formula & case & theory & remark & mean length of the bonds involved in the stretch [Å] & interatomic force constant along the bond axis, from the Cartesian Hessian [eV/Å²] \\
\hline
Ru(0001) with no preadsorbed species & band of the Ru-O stretch of O bonded to Mo and Ru (one mode per cell) at the reacting site after the step MoO2Cl* → MoO2* + Cl* (earlier: MoO2Cl2 dissociates at its bond to Cl), slab model with a cell area of 1.0 nm² & r2SCAN+rVV10 & the product may have lower forms & 2.073 & 6.1 \\
(101) surface of α-cristobalite SiO$_{2}$ with 4.9 Q³ silanols/nm² & band of the symmetric C-H stretch of CH3 bonded to Hf (one mode per cell) at the reacting site after the step O-H* + HfCp2Me2 → O-Hf(C5H5)2Me* + CH4, slab model with a cell area of 1.6 nm² & r2SCAN+rVV10 & the product may have lower forms & 1.098 & 29.3 \\